## unsupported monoclinic θ-Al2O3(001) film (C2/m, 5 cation layers), bare slab, Miller indices for a 11.8 × 2.9 × 5.6 Å cell
r²SCAN+rVV10 results
remark: not checked against measurements
cation interlayer distance d_2,3, counted from the higher-vacuum-level face: 2.883 Å